Computed values

At the BEEF-vdW level, ordered Sc2Se1.75S1.25 (space group C2, #5) (remark: doubtful: it includes the strain energy of another functional's geometry) shows an enthalpy of formation of -1.82 eV per atom. According to r2SCAN meta-GGA, InSn3 (space group I4/mmm) has an enthalpy of formation of 0.17 eV per atom. At the WC level, B2NP (space group Pmn2_1, #31) (remark: doubtful: it includes the strain energy of another functional's geometry) shows an enthalpy of formation of -0.39 eV per atom. At the r2SCAN meta-GGA level, Zr2VC3 (space group P-3m1) shows an enthalpy of formation of -0.81 eV per atom. According to r2SCAN meta-GGA, Ba2Fe2OS2F2 (space group I4/mmm, #139) has an enthalpy of formation of -2.36 eV per atom. At the SCAN level, CsSbSe2 (space group R3m, #160) (remark: doubtful: it includes the strain energy of another functional's geometry) shows an enthalpy of formation of -0.73 eV per atom. At the DFT-LDA level, GaBNP (space group Pmc21) shows an enthalpy of formation of -0.44 eV per atom. According to AM05, Hf2AuAg3 (space group P4mm, #99) (remark: doubtful: it includes the strain energy of another functional's geometry) has an enthalpy of formation of -0.19 eV per atom. At the PET-MAD-S 1.6 (machine-learned potential) level, BaLaAuS2Se (space group Cmcm, #63) shows an enthalpy of formation of -1.88 eV per atom. At the HSE06 hybrid DFT level, Ta2Nb3W (space group Cm, #8) shows an enthalpy of formation of -0.01 eV per atom. At the r2SCAN meta-GGA level, TiNbMoAl5 (space group P4/mmm, #123) shows an enthalpy of formation of -0.32 eV per atom. At the r2SCAN meta-GGA level, Ba3Al4O9 (space group R-3m, #166) shows an enthalpy of formation of -3.04 eV per atom. According to DFT (PBEsol), ordered Ta0.5Nb0.5OI2 (space group Cm, #8) (remark: doubtful: it includes the strain energy of another functional's geometry) has an enthalpy of formation of -1.51 eV per atom. At the DFT (PBEsol) level, Cr2NiAu3Pd2 (space group Fmmm) shows an enthalpy of formation of 0.05 eV per atom. According to r2SCAN-L, TiIr4Al3 (space group I4/mmm) (remark: doubtful: it includes the strain energy of another functional's geometry) has an enthalpy of formation of -0.98 eV per atom. According to r2SCAN meta-GGA, Na4Au2PBi (space group Amm2, #38) has an enthalpy of formation of -0.49 eV per atom. At the HSE06 hybrid DFT level, BaMgO2 (space group P4/nmm, #129) shows an enthalpy of formation of -2.69 eV per atom. According to r2SCAN+D3(BJ), SrSn2Ge2 (space group P-3m1, #164) (remark: doubtful: it includes the strain energy of another functional's geometry) has an enthalpy of formation of -0.27 eV per atom. At the r2SCAN+rVV10 level, WS3 (tungsten trisulfide) (space group P4/nmm, #129) shows an enthalpy of formation of -0.17 eV per atom. According to PET-MAD-S 1.6 (machine-learned potential), MgCu2HfTe4 (space group I-42m, #121) has an enthalpy of formation of -0.53 eV per atom. According to rVV10, Sn2GeSe6 (space group R-3, #148) has an enthalpy of formation of -0.22 eV per atom. At the LAK level, CaCuMnGe2 (space group I-4m2) (remark: doubtful: it includes the strain energy of another functional's geometry) shows an enthalpy of formation of -0.35 eV per atom. According to HSE06 hybrid DFT, YNi2SiP (space group I4mm, #107) has an enthalpy of formation of -1.06 eV per atom. According to DFT (PBEsol), LaSi2TaO8 (space group I-4) has an enthalpy of formation of -2.91 eV per atom. At the r2SCAN meta-GGA level, RbCdInCl6 (space group P312) shows an enthalpy of formation of -1.62 eV per atom. According to HSE06 hybrid DFT, MgSnO3 (space group R3c) (remark: doubtful: it includes the strain energy of another functional's geometry) has an enthalpy of formation of -2.18 eV per atom. At the HSE06 hybrid DFT level, TiNiPtAl (space group F-43m, #216) shows an enthalpy of formation of -0.90 eV per atom. At the SCAN+rVV10 level, Ta6Cd3Ag (space group Amm2, #38) (remark: doubtful: it includes the strain energy of another functional's geometry) shows an enthalpy of formation of 0.16 eV per atom. At the TPSS level, ordered CdS0.2Se0.2Te0.6 (space group Cm, #8) (remark: doubtful: it includes the strain energy of another functional's geometry) shows an enthalpy of formation of -0.47 eV per atom. According to PET-OMat-S+D3(BJ) (machine-learned potential), InGa5BSb7 (space group R3m, #160) has an enthalpy of formation of 0.08 eV per atom. At the r2SCAN meta-GGA level, ordered Hg0.5Zn0.5Se0.375S0.625 (space group P1, #1) shows an enthalpy of formation of -0.58 eV per atom. According to PET-OMat-S (machine-learned potential), In3AlN3As (space group P3m1) has an enthalpy of formation of -0.10 eV per atom.